Computed values

Formula & Case & Method & Remark & IR intensity per cell from the dynamic dipole normal to the surface [km/mol] \\
\hline
α-cristobalite SiO2(101) slab bearing 4.9 single silanols (≡Si-OH) per square nanometer of surface & band of the Si-O stretch of OH bonded to Si (mixed with the motion of the slab's own bonds; 2 modes per cell) at the reacting site before the step O-HfCl3* + NH3 → O-HfCl2(NH2)* + HCl (earlier: HfCl4 binds at O-H and loses Cl as HCl), 1.6 nm² supercell & r2SCAN+rVV10 & not checked against measurements & 15 \\